First-principles data

formula; symmetry; method; result
Pu2P3N7; P2_12_12; DFT-r2SCAN; m(Pu) 4.42 μ_B
MnPd6Pt; Fm-3m; DFT-r2SCAN; "m(Mn) 4.29 μ_B; m(Pd) 0.33 μ_B; m(Pt) 0.41 μ_B"
cobalt iron americium oxide (CoFeAm2O6); P2_1/c; r2SCAN+U; "m(Co) -0.13 μ_B; m(Fe) -3.89 μ_B; m(Am) 5.41 μ_B"
rubidium nickel indium fluoride (Rb2Ni3InF12); R-3m; r2SCAN+U; m(Ni) 1.53 μ_B
manganese tetrachloride; P2/c; r2SCAN+U+rVV10; m(Mn) 3.06 μ_B
NiCmO3; Pnma; r2SCAN+U; "m(Ni) 1.27 μ_B; site-projected magnetic moment of curium 6.31 μ_B"
yttrium scandium germanide (YScGe); P-62m; DFT-r2SCAN; "m(Y) 0.40 μ_B; m(Sc) 0.60 μ_B"
cesium calcium plutonium iodide (Cs2CaPuI6); Fm-3m; r2SCAN+rVV10; m(Pu) 5.59 μ_B
potassium plutonium titanium selenide (K4Pu3TiSe8); R-3m; r2SCAN+rVV10; "m(Pu) 4.83 μ_B; m(Ti) 0.92 μ_B"
barium gadolinium uranium oxide (Ba2GdUO6); Fm-3m; r2SCAN+U; "m(Gd) 6.82 μ_B; m(U) 0.89 μ_B; m(O) -0.03 μ_B"
potassium uranium plutonium nitride (K2UPuN4); P2/m; DFT-r2SCAN; "m(U) 0.12 μ_B; m(Pu) 3.63 μ_B"
potassium magnesium neptunium chloride (KMgNpCl6); P-31c; r2SCAN+rVV10; m(Np) 3.69 μ_B